LaYAl2S6 (R32) by SevenNet-l3i5 (machine-learned potential) -> formation energy -1.5 eV/atom
CdSnO2 (P4/nmm) by DFT (LDA) (remark: doubtful: it includes the strain energy of another functional's geometry) -> formation energy -0.9 eV/atom